Simulation summary

According to PBEsol, Sr2YAgSe4 [P2/m] has an electron band mass of 0.41 mₑ. According to r²SCAN, KLiCdS2 [I-4m2] has an electron band mass of 0.27 mₑ. According to PBEsol, Li2TlGaS4 [I-4] has an electron band mass of 0.33 mₑ. At the AM05+U level, GdScCu2O2Te2 [P4mm] shows an electron band mass of 0.99 mₑ. At the HSE06+D3(BJ) level, Li2Bi2O2SSe [P4mm] shows an electron band mass of 0.27 mₑ. According to r²SCAN, Mg2Cd2SSe3 [P3m1] has an electron band mass of 0.18 mₑ. At the PBEsol level, Cu4TaNb3O12 [C2] (remark: doubtful: two programs disagree under PBEsol) shows an electron band mass of 1.89 mₑ. According to HSE06, ScGaCO [R-3m] has an electron band mass of 0.65 mₑ. At the PBEsol level, ZrTi2Ni3Si3 [P3m1] shows an electron band mass of 0.80 mₑ. At the LDA level, Y3InS6 [R3] shows an electron band mass of 0.81 mₑ. According to PBEsol, CsRbAlGaS4 [C2] has an electron band mass of 0.34 mₑ. According to AM05, zinc molybdate [I4_1/a] has an electron band mass of 1.01 mₑ.